DFT results

Si dangling bond (backed by three N) with P in place of the Si near the interface of SiO2 on Si3N4 (model 2), 2.3 Å into the amorphous Si3N4 from interface 1; HISS (remark: one site in one model; the glass itself may hold the carrier; the same calculation in HSE06 missed its lab check); trap energy E_T − E_V for the +1/0 transition, with respect to the a-Si3N4 valence band 0.60 eV